ωB97M-V//ωB97X-D3(BJ) predicts that the fragmentation of gaseous GeCl₃(OCH₂CF₃) into GeCl₃ and OCH₂CF₃⁻ upon electron capture (remark: not checked against measurements) has a thermochemical threshold energy at 0 K of 1.15 eV.